First-principles data

r2SCAN meta-GGA gives silver diffusion via vacancies in CNb [Fm-3m, No. 225] (substitutional on the Nb site, paired with V_Nb) a Bader charge of Ag in the lowest-energy configuration of -0.10 e, a m_Ag, lowest-energy state of 0 Bohr magnetons, a ΔV_rel (ground state) of 0.2 Å³, a minimum Ag-C distance in the ground state of 2.43 Å and a minimum Ag-Nb distance in the ground state of 2.84 Å.
r2SCAN meta-GGA predicts that an Ag atom inserted into amorphous Ru50Zr50 (relaxed from the largest voids, site-averaged) (remark: a learned potential made the glass) has an atoms-in-molecules (AIM) charge on Ag at the saddle of the easiest diffusion jump of -0.90 e, a volume of the Bader basin of Ag at the easiest hop's saddle of 20.9 Å³, a local magnetic moment of Ag at the transition state of the lowest-barrier jump of 0 Bohr magnetons and a closest-atom distance from Ag at the transition state of the lowest-barrier diffusion hop of 2.63 Å.
r2SCAN meta-GGA gives an extra Ag atom in phosphosilicate glass with one P to eight Si (charge +1, mean over cells' lowest sites) (remark: the glass is a bond-switching model) an Ag Bader charge of 0.77 e and a total spin moment of the cell of 0.0 Bohr magnetons.
r2SCAN meta-GGA predicts that an extra Ag atom in amorphous Al3O3N (charge -1, mean over cells' lowest sites) (remark: a learned potential made the glass) has an Ag Bader charge of -0.62 e and a total spin moment of the cell of 0.0 Bohr magnetons.